Calculated properties

elemental silicon-I, In-vacancy complex, μ_tot(q = 0) = 1 μB, μ_tot(q = -1) = 2 μB
functional: DD-r2SCAN
remark: it has rearranged away from the named sites; the spin is unsure; such values missed their lab check
reorganization energy in charge state 0, from the optimized geometry of charge state -1: 0.03 eV
Huang–Rhys S of the final charge state 0 after a vertical transition at the geometry of charge state -1: 1.2
effective vibrational energy ħΩ of the charge 0 state along the 0/-1 configuration coordinate: 25 meV
reorganization energy in charge state -1, from the optimized geometry of charge state 0: 0.03 eV
Huang–Rhys S of the final charge state -1 after a vertical transition at the geometry of charge state 0: 1.3
effective vibrational energy ħΩ of the charge -1 state along the 0/-1 configuration coordinate: 26 meV

baddeleyite-type hafnium(IV) oxide, Re on the Hf site, μ_tot(q = +1) = 2 μB, μ_tot(q = 0) = 3 μB
functional: HSE06 hybrid DFT
remark: a lower electronic state was found; such values missed their lab check
reorganization energy in charge state +1, from the optimized geometry of charge state 0: 1.46 eV
Huang–Rhys S of the final charge state +1 after a vertical transition at the geometry of charge state 0: 39
effective vibrational energy ħΩ of the charge +1 state along the +1/0 configuration coordinate: 33 meV
reorganization energy in charge state 0, from the optimized geometry of charge state +1: 1.66 eV
Huang–Rhys S of the final charge state 0 after a vertical transition at the geometry of charge state +1: 60
effective vibrational energy ħΩ of the charge 0 state along the +1/0 configuration coordinate: 24 meV

bixbyite In2O3 [Ia-3], Be on In's site, on the In site with 6 O neighbours at a mean 2.19 Å, net spin 1 μB at charge 0 and 0 μB at charge -1
functional: HSE06 hybrid DFT
remark: the same atoms are lower as another defect; such values missed their lab check
reorganization energy in charge state 0, from the optimized geometry of charge state -1: 0.91 eV
Huang–Rhys S of the final charge state 0 after a vertical transition at the geometry of charge state -1: 28
effective vibrational energy ħΩ of the charge 0 state along the 0/-1 configuration coordinate: 27 meV
reorganization energy in charge state -1, from the optimized geometry of charge state 0: 1.15 eV
Huang–Rhys S of the final charge state -1 after a vertical transition at the geometry of charge state 0: 33
effective vibrational energy ħΩ of the charge -1 state along the 0/-1 configuration coordinate: 31 meV

β-trisilicon tetranitride [P6_3/m], complex of a N vacancy defect and Ge on the Si site, 3-fold Si-coordinated N site, mean distance 1.73 Å, total magnetic moment 0 μB for q = +3 and 1 μB for q = +2
functional: HSE06 hybrid DFT
remark: one charge is never the lowest (negative U); such values missed their lab check
reorganization energy in charge state +3, from the optimized geometry of charge state +2: 1.58 eV
reorganization energy in charge state +2, from the optimized geometry of charge state +3: 2.30 eV

beta-Ga2O3 [C2/m], Te on O's site, on the O site with 3 Ga neighbours at a mean 1.91 Å, net spin 0 μB at charge +4 and 1 μB at charge +3
functional: HISS
remark: the same atoms are lower as another defect; a lower electronic state was found; one charge is never the lowest (negative U); an unsure charge correction; from an extrapolated curve; such values missed their lab check
reorganization energy in charge state +3, from the optimized geometry of charge state +4: 2.28 eV

hexagonal lanthanum sesquioxide [P-3m1], Mn on the La site, net magnetization 3 μB (q = +1), 4 μB (q = 0), metastable geometry for q = +1
functional: HISS
remark: one charge is never the lowest (negative U); may be a broken-symmetry spin state; such values missed their lab check
reorganization energy in charge state +1, from the optimized geometry of charge state 0: 1.12 eV
Huang–Rhys S of the final charge state +1 after a vertical transition at the geometry of charge state 0: 41
effective vibrational energy ħΩ of the charge +1 state along the +1/0 configuration coordinate: 22 meV
reorganization energy in charge state 0, from the optimized geometry of charge state +1: 1.22 eV
Huang–Rhys S of the final charge state 0 after a vertical transition at the geometry of charge state +1: 42
effective vibrational energy ħΩ of the charge 0 state along the +1/0 configuration coordinate: 25 meV

wurtzite GaN [P63mc], vacancy of Ga, net spin 0 μB at charge +1 and 1 μB at charge 0, in a metastable form at charge 0
functional: DD-r2SCAN
remark: the spin is unsure; may be a broken-symmetry spin state; such values missed their lab check
reorganization energy in charge state +1, from the optimized geometry of charge state 0: 0.65 eV
Huang–Rhys S of the final charge state +1 after a vertical transition at the geometry of charge state 0: 16
effective vibrational energy ħΩ of the charge +1 state along the +1/0 configuration coordinate: 34 meV
reorganization energy in charge state 0, from the optimized geometry of charge state +1: 0.56 eV
Huang–Rhys S of the final charge state 0 after a vertical transition at the geometry of charge state +1: 14
effective vibrational energy ħΩ of the charge 0 state along the +1/0 configuration coordinate: 33 meV

alpha-aluminum(III) oxide, Pd on the Al site, μ_tot(q = 0) = 1 μB, μ_tot(q = -1) = 2 μB
functional: DD-r2SCAN
remark: such values missed their lab check
reorganization energy in charge state 0, from the optimized geometry of charge state -1: 1.47 eV
Huang–Rhys S of the final charge state 0 after a vertical transition at the geometry of charge state -1: 22
effective vibrational energy ħΩ of the charge 0 state along the 0/-1 configuration coordinate: 60 meV
reorganization energy in charge state -1, from the optimized geometry of charge state 0: 1.61 eV
Huang–Rhys S of the final charge state -1 after a vertical transition at the geometry of charge state 0: 25
effective vibrational energy ħΩ of the charge -1 state along the 0/-1 configuration coordinate: 57 meV

α-quartz silicon(IV) oxide, complex of H in an interstitial position and Mg on the Si site, net magnetization 0 μB (q = +1), 1 μB (q = 0), metastable geometry for q = +1
functional: r2SCAN meta-GGA
remark: it has rearranged away from the named sites; from an extrapolated curve; such values missed their lab check
reorganization energy in charge state +1, from the optimized geometry of charge state 0: 2.08 eV

α-germanium, complex of F in an interstitial position and the vacancy, μ_tot(q = 0) = 1 μB, μ_tot(q = -1) = 2 μB
functional: r2SCAN meta-GGA
remark: the spin is unsure; depends on the cell's size; such values missed their lab check
reorganization energy in charge state 0, from the optimized geometry of charge state -1: 0.04 eV
Huang–Rhys S of the final charge state 0 after a vertical transition at the geometry of charge state -1: 4.3
effective vibrational energy ħΩ of the charge 0 state along the 0/-1 configuration coordinate: 9 meV
reorganization energy in charge state -1, from the optimized geometry of charge state 0: 0.05 eV
Huang–Rhys S of the final charge state -1 after a vertical transition at the geometry of charge state 0: 5.3
effective vibrational energy ħΩ of the charge -1 state along the 0/-1 configuration coordinate: 10 meV

m-zirconium(IV) oxide, Al on the Zr site, μ_tot(q = 0) = 1 μB, μ_tot(q = -1) = 0 μB
functional: DD-r2SCAN
remark: the same atoms are lower as another defect; from an extrapolated curve; such values missed their lab check
reorganization energy in charge state 0, from the optimized geometry of charge state -1: 1.36 eV
Huang–Rhys S of the final charge state 0 after a vertical transition at the geometry of charge state -1: 34

zinc-blende Si0.5Ge0.5, complex of a Si vacancy defect and Ga on the Si site, ordered alloy, total magnetic moment 1 μB for q = 0 and 0 μB for q = -1
functional: DD-r2SCAN
remark: the same atoms are lower as another defect; the spin is unsure; may be a broken-symmetry spin state; such values missed their lab check
reorganization energy in charge state 0, from the optimized geometry of charge state -1: 0.04 eV
Huang–Rhys S of the final charge state 0 after a vertical transition at the geometry of charge state -1: 3.7
effective vibrational energy ħΩ of the charge 0 state along the 0/-1 configuration coordinate: 11 meV
reorganization energy in charge state -1, from the optimized geometry of charge state 0: 0.11 eV
Huang–Rhys S of the final charge state -1 after a vertical transition at the geometry of charge state 0: 8.1
effective vibrational energy ħΩ of the charge -1 state along the 0/-1 configuration coordinate: 13 meV

zircon-type hafnium(IV) silicate, O vacancy defect, μ_tot(q = 0) = 0 μB, μ_tot(q = -1) = 1 μB
functional: HSE06 hybrid DFT
remark: one charge is never the lowest (negative U); such values missed their lab check
reorganization energy in charge state 0, from the optimized geometry of charge state -1: 1.64 eV
Huang–Rhys S of the final charge state 0 after a vertical transition at the geometry of charge state -1: 66
effective vibrational energy ħΩ of the charge 0 state along the 0/-1 configuration coordinate: 21 meV
reorganization energy in charge state -1, from the optimized geometry of charge state 0: 0.91 eV
Huang–Rhys S of the final charge state -1 after a vertical transition at the geometry of charge state 0: 37
effective vibrational energy ħΩ of the charge -1 state along the 0/-1 configuration coordinate: 18 meV

4H-carborundum, Pd on the Si site, hexagonal Si site, spin moment 3 μB in charge state -1 and 2 μB in charge state -2
functional: HISS
remark: such values missed their lab check
reorganization energy in charge state -1, from the optimized geometry of charge state -2: 0.29 eV
Huang–Rhys S of the final charge state -1 after a vertical transition at the geometry of charge state -2: 4.0
effective vibrational energy ħΩ of the charge -1 state along the -1/-2 configuration coordinate: 61 meV
reorganization energy in charge state -2, from the optimized geometry of charge state -1: 0.29 eV
Huang–Rhys S of the final charge state -2 after a vertical transition at the geometry of charge state -1: 4.0
effective vibrational energy ħΩ of the charge -2 state along the -1/-2 configuration coordinate: 62 meV

InGaZnO4 [P2/m], Se on O's site, with its cations ordered, on the O site with 1 Ga + 3 In neighbours at a mean 2.15 Å, net spin 1 μB at charge +3 and 0 μB at charge +2, in a metastable form at charge +2
functional: r2SCAN meta-GGA
remark: it has rearranged away from the named sites; one charge is never the lowest (negative U); an unsure charge correction; one charge would lose its carrier to a band; such values missed their lab check
reorganization energy in charge state +2, from the optimized geometry of charge state +3: 1.52 eV

wurtzite zinc monoxide [P6_3mc], K on the Zn site, μ_tot(q = 0) = 1 μB, μ_tot(q = -1) = 0 μB
functional: DD-r2SCAN
remark: from an extrapolated curve; such values missed their lab check
reorganization energy in charge state 0, from the optimized geometry of charge state -1: 0.77 eV
Huang–Rhys S of the final charge state 0 after a vertical transition at the geometry of charge state -1: 28